Calculated properties

1. a-HfO2 with an OH site density of 6.7 sites/nm², reaction [C3H7O]* + Hf(NMe2)4 → NMe2* + [C3H7O]Hf(NMe2)3 (Hf(NMe2)4 = tetrakis(dimethylamido)hafnium) at a full inhibitor layer of isopropanol (bound by iPrOH + OH* → C3H7O* + H2O; 5.0 per nm²), less one molecule per cell,, supercell area 1.19 nm², p_gas = 10 Pa: transition-state theory on rev-vdW-DF2//r²SCAN+rVV10 (remark: not checked against measurements; an unconfirmed saddle; one patch of a glass that a learned potential made; with estimated vibrations) log10 of the net rate per site in s⁻¹ at 150 °C, ignoring competing reactions -38.6, log10 of the net rate per site in s⁻¹ at 250 °C, ignoring competing reactions -32.7, log10 of the net rate per site in s⁻¹ at 350 °C, ignoring competing reactions -28.7
2. bare Cu(111), reaction Hf(NMe2)4 → Hf(NMe2)3* + NMe2* (Hf(NMe2)4 = tetrakis(dimethylamido)hafnium) at a full inhibitor layer of butanoic acid (bound by nPrCOOH → C4H7O2* + ½ H2; 6.1 per nm²), less one molecule per cell,, 1.48 nm² cell, gas at 10 Pa: transition-state theory on r²SCAN+rVV10 (remark: not checked against measurements; a higher saddle may lie on the way; a surface atom is drawn up, over an unknown barrier; an unconfirmed saddle; the inhibitors move aside, over an unknown barrier; with estimated vibrations) log10 of the prefactor of the reaction from the adsorbed state in s⁻¹ at 250 °C 9.9, log10 of the surface reaction rate constant relative to the adsorbed state, k in s⁻¹, T = 250 °C -21.0
3. amorphous SiO2 with 4.1 OH per nm², dicarbonyl(cyclopentadienyl)(ethyl)ruthenium adsorbed on a full inhibitor layer of acetic acid (bound by AcOH + OH* → C2H3O2* + H2O; 3.4 per nm²), 1.45 nm² cell, gas at 10 Pa: transition-state theory on HSE06-D3(BJ)//r²SCAN+rVV10 (remark: not checked against measurements; one patch of a glass that a learned potential made; the slab has a lower form; with estimated vibrations) common logarithm of the fraction of sites occupied by the intact molecule at equilibrium at 250 °C, disregarding reactions -7.6
4. bare W(110), HfCl4 adsorbed on a full inhibitor layer of CF3C2H4SH (bound by CF3C2H4SH → C3H4SF3* + ½ H2; 6.1 per nm²), 1.48 nm² cell: r²SCAN+rVV10 shortest Cl–F distance between the molecule and an inhibitor (Cl in the molecule, F in the inhibitor) 3.29 angstrom, elevation of the precursor's Hf above the highest non-hydrogen atom of the undisturbed layer 3.0 angstrom, Bader charge of the adsorbate 0.03 e
5. bare Mo(110) surface, reaction C5H15N2Si* → CH3* + C4H12N2Si* at a full inhibitor layer of tris(dimethylamino)(methyl)silane (bound by SiMe(NMe2)3 → SiC5H15N2* + C2H6N*; 1.3 per nm²), in-plane cell area 1.54 nm²: transition-state theory on r²SCAN+rVV10 (remark: this method missed its lab check on layers' densities and losses; a higher saddle may lie on the way; faster ways of decomposing weren't searched; the product can fall back, so it assumes a further step that takes 1 s; the products may lie far above their lowest places; with estimated vibrations) log10 of the net rate per site in s⁻¹ at 150 °C, ignoring competing reactions -3.3, log10 of the net rate per site in s⁻¹ at 250 °C, ignoring competing reactions -2.8, log10 of the net rate per site in s⁻¹ at 350 °C, ignoring competing reactions -2.5, log10 of the net rate per site in s⁻¹ at 450 °C, ignoring competing reactions -2.3
6. bare Ru(0001) surface, reaction Ru(tmm)(CO)3 → C7H5O3Ru* + H* (by C-H scission; Ru(tmm)(CO)3 = tricarbonyl(trimethylenemethane)ruthenium) at a full inhibitor layer of (dimethylamino)dimethyl(octyl)silane (bound by SiMe2(nOct)(NMe2) → SiC12H28N* + ½ H2; 1.9 per nm²), less one molecule per cell,, in-plane cell area 1.57 nm²: optB88-vdW//r²SCAN+rVV10 (remark: not checked against measurements; the reference layer relaxed to a lower form) reaction energy before product desorption, relative to the separated reactants -1.07 eV
7. bare (100) face of TiN, H2 adsorbed on a full inhibitor layer of 1,2,4-triazole (bound by triazole → C2H2N3* + ½ H2; 5.6 per nm²), supercell area 1.78 nm², p_gas = 10 Pa: transition-state theory on r²SCAN+rVV10 (remark: this method missed its lab check on layers' densities and losses) common logarithm of the fraction of sites occupied by the intact molecule at equilibrium at 250 °C, disregarding reactions -7.9
8. bare (110) face of NiAl, reaction [C4H9S]* + MoCl5 → Cl* + [C4H9S]MoCl4 at a full inhibitor layer of butanethiol (bound by BuSH → C4H9S* + ½ H2; 6.5 per nm²), supercell area 0.92 nm², p_gas = 10 Pa: transition-state theory on optB88-vdW//r²SCAN+rVV10 (remark: not checked against measurements; an inhibitor lifts off the surface, over an unknown barrier; from a constrained structure, not a true saddle; includes a rearrangement of the surface; the adsorbed precursor is ionized, so this holds only at about one per cell; the separated products may be too high; the top is only an upper limit; the top may be a constrained point on the way into the layer; with estimated vibrations) log10 of the net rate per site in s⁻¹ at 250 °C, ignoring competing reactions -11.0, log10 of the net rate per site in s⁻¹ at 400 °C, ignoring competing reactions -8.7, log10 of the net rate per site in s⁻¹ at 550 °C, ignoring competing reactions -7.1
9. a-Al2O3 with an OH site density of 7.2 sites/nm², trimethylindium adsorbed on a full inhibitor layer of aniline (bound by aniline + OH* → C6H6N* + H2O; 4.5 per nm²), supercell area 1.11 nm², p_gas = 10 Pa: transition-state theory on r²SCAN+rVV10 (remark: not checked against measurements; one patch of a glass that a learned potential made; the slab has a lower form; with estimated vibrations) common logarithm of the fraction of sites occupied by the intact molecule at equilibrium at 250 °C, disregarding reactions -8.1
10. hydroxylated rutile SnO2(110) with terminal and bridging OH at 4.7 and 4.7 per nm² respectively, MoO2Cl2 adsorbed on a full inhibitor layer of (dimethylamino)trimethylsilane (bound by SiMe3(NMe2) + H* → SiC3H9* + C2H7N; 2.3 per nm²), less one molecule per cell,, supercell area 1.29 nm², p_gas = 10 Pa: transition-state theory on r²SCAN+rVV10 (remark: not checked against measurements; sensitive to the slab's thickness; with estimated vibrations) common logarithm of the fraction of sites occupied by the intact molecule at equilibrium at 400 °C, disregarding reactions -6.0
11. hydroxylated m-ZrO2(-111) slab carrying 4.5 bridging OH per nm², (2,4-dimethylpentadienyl)(ethylcyclopentadienyl)ruthenium adsorbed, supercell area 1.33 nm², p_gas = 10 Pa: transition-state theory on r²SCAN+rVV10 (remark: not checked against measurements) common logarithm of the fraction of sites occupied by the intact molecule at equilibrium at 250 °C, disregarding reactions -5.0
12. pristine Ta(110) compared to a-HfO2 with a surface OH density of 6.7 per nm², initial uptake of tetrakis(dimethylamido)hafnium with no inhibitor, gas-phase precursor at a pressure of 10 Pa: transition-state theory on optB88-vdW//r²SCAN+rVV10 (no better than guessing on published processes) (remark: r2SCAN+rVV10 missed its lab check on sticking probabilities; first steps on ideal surfaces, not a film's selectivity; one patch of a glass that a learned potential made; this approach missed its lab check on selectivity; uptake on Ta(110) may be too high) decadic logarithm of the uptake rate ratio r(Ta(110))/r(HfO2) at 150 °C 0.0, decadic logarithm of the uptake rate ratio r(Ta(110))/r(HfO2) at 250 °C 0.0, decadic logarithm of the uptake rate ratio r(Ta(110))/r(HfO2) at 350 °C 0.0
13. amorphous Si3N4 surface with 4.3 NH2 nm⁻² and 4.3 NH nm⁻², reaction Ir(MeCp)(chd) → Ir(MeCp)* + chd (Ir(MeCp)(chd) = (1,3-cyclohexadiene)(methylcyclopentadienyl)iridium), in-plane cell area 1.16 nm²: r²SCAN+rVV10 (remark: one patch of a glass that a learned potential made; the saddle covers only part of the step; the slab has a lower form) Ir–N separation at the saddle point for the bond that forms 2.50 angstrom, Ir-C interatomic distance at the TS geometry (min. of 4 bonds broken in the reaction) 2.24 angstrom, longest of the 4 scissile Ir–C bond lengths in the TS geometry 3.87 angstrom, lower bound on the saddle-point imaginary frequency 97 cm-1
14. Si(100)-2×1:H, with a single H on every dimer atom, reaction Si-H* + Hf(OiPr)4 → Si-OiPr* + HfH(OiPr)3 (Hf(OiPr)4 = tetraisopropoxohafnium), in-plane cell area 2.36 nm²: rev-vdW-DF2//r²SCAN+rVV10 (remark: r2SCAN+rVV10 missed its lab check on barriers) transition-state energy relative to the adsorbed state 0.91 eV, apparent barrier (transition state vs. separated reactants) 0.18 eV
15. bare NiSi(010) slab cut from the Pnma cell with b as its shortest edge, reaction [C4H9S]* + Ru(EtCp)2 → EtCp* + [C4H9S]Ru(EtCp) (Ru(EtCp)2 = bis(ethylcyclopentadienyl)ruthenium) at a full inhibitor layer of butanethiol (bound by BuSH → C4H9S* + H*; 4.4 per nm²), less one molecule per cell,, in-plane cell area 1.13 nm²: optB88-vdW//r²SCAN+rVV10 (remark: not checked against measurements; the reference layer relaxed to a lower form; the slab has a lower form) reaction energy from the separated reactants to the separated products 2.45 eV
16. amorphous Si2N2O (1.7 NH2/nm², 3.4 OH/nm², 3.4 NH/nm²), bis(ethylbenzene)molybdenum adsorbed, supercell area 1.18 nm², p_gas = 10 Pa: transition-state theory on rev-vdW-DF2//r²SCAN+rVV10 (remark: not checked against measurements; one patch of a glass that a learned potential made; the slab has a lower form) common logarithm of the fraction of sites occupied by the intact molecule at equilibrium at 250 °C, disregarding reactions -7.3